Computed values

Fe at the coincidence boundary between Cu (111) and Ru (0001), Γ = 1/0.72 atoms/nm², 13:12 interface supercell, twisted by 16.1°, Ru lattice strained -2.7% and -2.7% by PBEsol (remark: the same calculation in r2SCAN missed its lab check; an idealized interface, with no sites tried inside the Ru; the conductor would break within itself first) => ΔW_sep per solute atom (Rice-Wang), solute on the Cu fracture surface, negative for embrittlement 0.38 eV
Cu substituting for Co at the coincidence interface of B20 CoSi(001) with O-terminated α-quartz SiO2(0001), one solute atom per 1.54 nm², matched at 8:7 surface cells, rotated by 0°, SiO2 strained by 2.9% and 1.8% by RPBE (remark: the same calculation in r2SCAN missed its lab check; an idealized interface, with no sites tried inside the SiO2; the partner has distorted; the host has moments that may be an artifact; the interface was relaxed in a higher electronic state; the fracture surfaces are metastable; the conductor would break within itself first; the bare oxygen-rich face may have a lower form) => change in ideal work of separation per segregant atom, Rice-Wang thermodynamic model, segregant on the CoSi fracture surface (negative if embrittling) -0.19 eV
bcc W Σ5 (210)[001] symmetrical tilt grain boundary with C impurity, 1 solute atom per 0.90 nm² by RPBE (remark: only its sign in r2SCAN was checked against measurements) => free-surface minus interface segregation energy per solute atom (Rice-Wang, negative = embrittling), with the most stable site on either fracture surface -0.47 eV
Mo segregated to the coincidence interface between Ir(111) and N-terminated wurtzite AlN(000-1), one solute per 0.77 nm² of interface, lattice-matched at 4:3 surface cells with a 30° twist, mismatch strain of 1% and 1% taken up by AlN by r2SCAN (remark: this method missed its lab check; an idealized interface, with no sites tried inside the AlN; the fracture surfaces are metastable) => ΔW_sep per solute atom (Rice-Wang), solute on the Ir fracture surface, negative for embrittlement -0.17 eV, ΔW_sep per unit area, solute staying with the Ir slab on separation -0.04 J/m2
Sb at the Σ5 (001) twist grain boundary in fcc Cu, 1 solute atom per 0.64 nm² by RPBE (remark: only its sign in r2SCAN was checked against measurements) => free-surface minus interface segregation energy per solute atom (Rice-Wang, negative = embrittling), with the most stable site on either fracture surface -0.96 eV
substitutional Si replacing Hf at the monoclinic HfO2 (100) twin boundary, charge state q = 0, one solute per 1.10 nm² of boundary by DD-PBE0 (remark: not checked against measurements) => Rice-Wang change in cleavage work per impurity atom (negative when embrittling), impurity left in place on cleavage -0.31 eV
Sc at the Σ11 (332)[1-10] symmetric tilt grain boundary in bcc Mo, one solute atom per 0.93 nm² by RPBE (remark: only its sign in r2SCAN was checked against measurements) => free-surface minus interface segregation energy per solute atom (Rice-Wang, negative = embrittling), with the most stable site on either fracture surface -0.90 eV
P at the coincidence interface of Ru(0001) with N-terminated WC-type TaN(0001), one solute atom per 1.01 nm², matched at 16:13 surface cells, rotated by 13.9°, TaN strained by 2.2% and 2.2% by r2SCAN (remark: this method missed its lab check; an idealized interface, with no sites tried inside the TaN; the fracture surfaces are metastable) => change in ideal work of separation per segregant atom, Rice-Wang thermodynamic model, segregant on the TaN fracture surface (negative if embrittling) -0.58 eV, change in work of separation per unit area, solute on the TaN fracture surface -0.09 J/m2
cobalt substituting for molybdenum at the (211) twin boundary in C11b MoSi2, 1 solute atom per 0.85 nm² by PBEsol (remark: not checked against measurements) => free-surface minus interface segregation energy per solute atom (Rice-Wang, negative = embrittling), with the most stable site on either fracture surface -1.48 eV
W on the Co sublattice at the Σ3 (112)[1-10] symmetric tilt GB of CaF2-type CoSi2, 1 solute atom per 1.04 nm² by RPBE (remark: not checked against measurements; the fracture surfaces are metastable; a lower, rearranged form isn't counted) => Rice-Wang change in cleavage work per impurity atom (negative when embrittling), impurity left in place on cleavage 0.07 eV
S at the coincidence interface of Mo(110) with Ti(0001), one solute atom per 1.05 nm², matched at 15:14 surface cells, rotated by 0.4°, Ti strained by 1.4% and -0.6% by r2SCAN (remark: this method missed its lab check; an idealized interface, with no sites tried inside the Ti; the partner has distorted; a lower, rearranged form isn't counted; the host has moments that may be an artifact) => ΔW_sep per solute atom (Rice-Wang), solute on the Mo fracture surface, negative for embrittlement -0.87 eV, ΔW_sep per unit area, solute staying with the Mo slab on separation -0.13 J/m2
Ga at the coincidence interface of Mo(110) with N-terminated TiN(111), one solute atom per 0.98 nm², matched at 14:13 surface cells, rotated by 0.8°, TiN strained by 0.2% and -2.7% by RPBE (remark: the same calculation in r2SCAN missed its lab check; an idealized interface, with no sites tried inside the TiN; the fracture surfaces are metastable) => ΔW_sep per solute atom (Rice-Wang), solute on the Mo fracture surface, negative for embrittlement -1.27 eV
P at the coincidence interface of Ru(0001) with two sheets of graphene, one solute atom per 0.82 nm², matched at 13:16 surface cells, rotated by 13.9°, graphene strained by -1% and -1% by rev-vdW-DF2 (remark: the same calculation in r2SCAN missed its lab check; an idealized interface, with no sites tried inside the graphene) => change in work of separation per solute atom (Rice-Wang model, solute left on the graphene surface, negative for embrittlement) 4.88 eV
interfacial H in the Ir(111)/Si3N4(0001) coincidence interface (beta polymorph of Si3N4), one solute per 1.60 nm² of interface, lattice-matched at 25:3 surface cells with a 30° twist, mismatch strain of 3.2% and 3.2% taken up by Si3N4 by PBEsol (remark: the same calculation in r2SCAN missed its lab check; an idealized interface, with no sites tried inside the Si3N4; the fracture surfaces are metastable; includes a transfer of charge that parted faces wouldn't have) => change in ideal work of separation per segregant atom, Rice-Wang thermodynamic model, segregant on the Si3N4 fracture surface (negative if embrittling) 0.06 eV
Al substituting for Mo at the coincidence interface of tetragonal MoSi2(110) with TiN(001), one solute per 1.06 nm² of interface, lattice-matched at 6:12 surface cells with a 1.7° twist, mismatch strain of 2.7% and -3.8% taken up by TiN by PBEsol (remark: the same calculation in r2SCAN missed its lab check; an idealized interface, with no sites tried inside the TiN; a lower, rearranged form isn't counted) => change in ideal work of separation per segregant atom, Rice-Wang thermodynamic model, segregant on the TiN fracture surface (negative if embrittling) 1.25 eV
Ti in place of Ni at the Σ = 5 (310) symmetric tilt grain boundary (tilt axis [001]) in fluorite NiSi2, 1 solute atom per 0.92 nm² by r2SCAN (remark: not checked against measurements; may depend strongly on the coverage; the fracture surfaces are metastable; the cut leaves faces that lie above the crystal's plain ones) => Rice-Wang change in cleavage work per impurity atom (negative when embrittling), impurity left in place on cleavage 0.46 eV, change in work of separation per unit area (solute left in its as-cleaved position) 0.08 J/m2, free-surface segregation energy from its most stable form, off the lattice sites beside an empty Ni site, in bulk NiSi2 (negative if bound) (solute left where the cleavage finds it) -1.65 eV
Zr substituting for Al at the Σ3 (111)[1-10] symmetric tilt grain boundary in IrAl with the CsCl structure, 1 solute atom per 0.62 nm² by r2SCAN (remark: not checked against measurements; the fracture surfaces are metastable) => free-surface minus interface segregation energy per solute atom (Rice-Wang, negative = embrittling), with the most stable site on either fracture surface 0.84 eV, work of separation with solute minus that without, per area (solute at the most stable site of either fracture surface) 0.22 J/m2, E(solute at its most stable site on either fracture surface) − E(solute substituted in bulk IrAl) -1.65 eV
P substituting for Co at the coincidence interface of Si-terminated CoSi2(111) with Ru(0001), Γ = 1/0.86 atoms/nm², 7:13 interface supercell, twisted by 5.2°, Ru lattice strained 2% and 2% by r2SCAN (remark: this method missed its lab check; an idealized interface, with no sites tried inside the Ru; the conductor would break within itself first) => ΔW_sep per solute atom (Rice-Wang), solute on the Ru fracture surface, negative for embrittlement -1.88 eV, ΔW_sep per unit area, solute staying with the Ru slab on separation -0.35 J/m2
As substituting for Si at the coincidence interface of tetragonal MoSi2(110) with Ru(0001), one solute atom per 1.24 nm², matched at 7:19 surface cells, rotated by 4.2°, Ru strained by 1.6% and 1.3% by PBEsol (remark: the same calculation in r2SCAN missed its lab check; an idealized interface, with no sites tried inside the Ru; the conductor would break within itself first) => change in ideal work of separation per segregant atom, Rice-Wang thermodynamic model, segregant on the MoSi2 fracture surface (negative if embrittling) -0.42 eV
Co substituting for Ir at the coincidence interface of IrAl(110) with O-terminated α-quartz SiO2(0001), one solute atom per 1.27 nm², matched at 10:6 surface cells, rotated by 0°, SiO2 strained by 1.4% and -0.6% by PBEsol (remark: the same calculation in r2SCAN missed its lab check; an idealized interface, with no sites tried inside the SiO2; the partner has distorted; the conductor would break within itself first; the fracture surfaces are metastable; the bare oxygen-rich face may have a lower form) => change in ideal work of separation per segregant atom, Rice-Wang thermodynamic model, segregant on the IrAl fracture surface (negative if embrittling) 0.18 eV
interfacial Cl replacing Si in the CSL-matched interface of Ru(0001) with B20 CoSi(001), Γ = 1/0.96 atoms/nm², 5:15 interface supercell, twisted by 11.6°, Ru lattice strained 2.5% and -1.4% by RPBE (remark: the same calculation in r2SCAN missed its lab check; an idealized interface, with no sites tried inside the Ru; the interface was relaxed in a higher electronic state; the host has moments that may be an artifact; the conductor would break within itself first) => ΔW_sep per solute atom (Rice-Wang), solute on the Ru fracture surface, negative for embrittlement -3.28 eV
boron at the commensurate interface between Cu(111) and the Ta-terminated (0001) surface of trigonal Ta2N, one solute per 0.72 nm² of interface, lattice-matched at 13:9 surface cells with a 13.9° twist, mismatch strain of -1.2% and -1.2% taken up by Ta2N by r2SCAN (remark: this method missed its lab check; an idealized interface, with no sites tried inside the Ta2N; the conductor would break within itself first) => change in ideal work of separation per segregant atom, Rice-Wang thermodynamic model, segregant on the Ta2N fracture surface (negative if embrittling) 0.15 eV, change in work of separation per unit area, solute on the Ta2N fracture surface 0.03 J/m2
WSi2 (C11b), (112)[1-10] symmetric tilt GB, Co on Si site, 1 solute atom per 0.82 nm² by PBEsol (remark: not checked against measurements) => free-surface minus interface segregation energy per solute atom (Rice-Wang, negative = embrittling), with the most stable site on either fracture surface 0.69 eV
Ga at the Cu/TaN coincidence phase boundary, (111) plane of Cu against the Ta-terminated (0001) plane of WC-type TaN, one solute per 0.66 nm² of interface, lattice-matched at 4:3 surface cells with a 30° twist, mismatch strain of -0.6% and -0.6% taken up by TaN by PBEsol (remark: the same calculation in r2SCAN missed its lab check; an idealized interface, with no sites tried inside the TaN; the conductor would break within itself first) => ΔW_sep per solute atom (Rice-Wang), solute on the Cu fracture surface, negative for embrittlement -0.27 eV